| crystal | symmetry | theory | mean nearest-neighbour (NN) distance of molybdenum for a coordination number of 9 [Å] |
|---|---|---|---|
| monoclinic TiMo2NiGe8 | Pm | GGA-PBE | 2.681 |